DFT results

atacamite copper oxychloride
functional: r²SCAN
O–H nearest-neighbor distance: 0.97 angstrom
Cu–O nearest-neighbor distance: 1.93 angstrom
H–Cl nearest-neighbor distance: 2.08 angstrom

CuHf₄Ge₄ in C2/m
functional: r²SCAN
Cu–Ge nearest-neighbor distance: 2.43 angstrom
shortest Ge–Ge bond length: 2.57 angstrom
Hf–Ge nearest-neighbor distance: 2.65 angstrom